Calculated properties

Task: estimate the PET-OMat-S (machine-learned potential) result for Ag₂Au₃Zn [P4/mmm, #123].
Answer: average volume per atom 17 Å³ per atom